First-principles data

| crystal | space group | functional | result |
|---|---|---|---|
| tetragonal As$_{2}$BaCu$_{2}$ | I4/mmm | DFT-r2SCAN | theoretical band-gap energy 0.00 eV |
| monoclinic Hf$_{5}$S$_{12}$Sn$_{2}$ | C2/m | DFT-PBE | E$_{form}$ -1.30 eV/atom |